Simulation summary

formula & case & method & remark & result \\
\hline
reaction Ru(C6H6)(tmm)* + O* → Ru(CH2C(CH)CH2)(C6H6)* + OH* on Ru(0001) & tmm: trimethylenemethane & optB88-vdW//rev-vdW-DF2 & this method puts whole depositions too far uphill & reaction energy (each species adsorbed separately) -1.84 eV \\
bare molybdenum(110) & reaction [C4H9S]* + MoCl5 → Cl* + [C4H9S]MoCl4* at a full inhibitor layer of butanethiol (bound by BuSH → C4H9S* + ½ H2; 5.9 per nm²), less one molecule per cell,, 1.54 nm² cell & optB88-vdW//r²SCAN+rVV10 & not checked against measurements; other bonds change too & reaction energy (from the separated reactants to the adsorbed products) -4.29 eV \\